In2AsP (P-4m2), +2% uniaxial strain along [001] by DFT-PBE -> unit-cell edge length a 4.265 Å, length of lattice vector c 6.198 Å, density 4.941 g/cm^3, average nearest-neighbor distance ⟨d<sub>NN</sub>⟩ 2.621 Å, shortest P–X distance (X in the first shell) 2.606 Å, longest P–X distance (X = first-shell neighbor) 2.606 Å
Ba<sub>3</sub>ZrHf<sub>2</sub>O<sub>9</sub> (P4/mmm) by DFT-PBEsol -> minimum optical phonon frequency ω<sub>min</sub> at the Γ point (imaginary modes negative) 66.81 cm-1, one-third of the trace of the high-frequency dielectric tensor 4.794, static refractive index n(0) averaged over directions 2.190, refractive index difference n<sub>e</sub> − n<sub>o</sub> -0.001